Computed values

| Formula | Symmetry | System | Theory | Remark | ⁹¹Zr Fermi contact term A_iso [MHz] |
|---|---|---|---|---|---|
| monoclinic ZrO2 | P21/c | Ge on Zr's site next to Ge on Zr's site, charge +1, spin 1/2, about Ci symmetry, nucleus: Zr with 7 O at 2.04 to 2.29 Å, 4.81 Å from the atom with the most spin, mean of 2 alike | PBEsol on HSE06 geometries | the isotropic part is numerically unsure by about 3 MHz; the isotropic part lacks core polarization | 0.49 |